Computed values

## Ruddlesden–Popper Sr3V2O7 (space group I4/mmm), P = 4.5 GPa
GGA-PBEsol results
net magnetic moment: 0.00 μB per atom

## AgNCO (space group P21/m)
r2SCAN+D3(BJ) results
calculated band gap: 2.19 eV